DFT results

Calculations on NaLuS2 (R-3m) (+4.5% uniaxial strain along [1-100]) with DFT-PBE yield an energy relative to the unstrained cell of 13.71 meV/atom and a uniaxial stress, positive in tension of 4.344 GPa. Calculations on Co5SbO8 (R-3m) with PBE+U yield a net moment of 0.14 μB per atom. Calculations on Si2GeN4 (P1) (+0.5% uniaxial strain along [010]) with DFT-PBEsol yield a volume of 11.2 Å³ per atom. Calculations on Li4NH (I41/a) (+1% biaxial strain in the (100) plane) with DFT-PBEsol yield a computed band gap of 1.89 eV. Calculations on HgZn3S4 (P3m1) with DFT-r2SCAN yield a computed band gap of 1.10 eV. Calculations on a free-standing 2D crystal of GeSSe (-1.5% biaxial strain in its plane) with DFT-HSE06 (remark: doubtful: the k-mesh, or the interpolation on it, may be too coarse) yield a computed band gap of 0.38 eV. Calculations on Ca4P2O (I4/mmm) with DFT-PBEsol yield a volume of 21.2 Å³ per atom. With DFT-PBEsol, we obtain for ordered AlP0.25As0.5Sb0.25 (Cm) a lowest optical phonon at the zone centre (negative if imaginary) of 59.14 cm⁻¹.